First-principles data

| formula | case | functional | new bond–leaving group bond angle [deg] |
|---|---|---|---|
| first intermediate in the aqueous cleavage of the Ti-O bond of Ti(OH)3-OSi(OH)3 (a cluster model of a silicate of Ti) by HF | 3 further explicit waters, etchant at 1 mol/L, a path on which the metal first binds the new group; at this point: with the bond whole and a new group other than water on the metal | B3LYP-D4/C-PCM | 160 |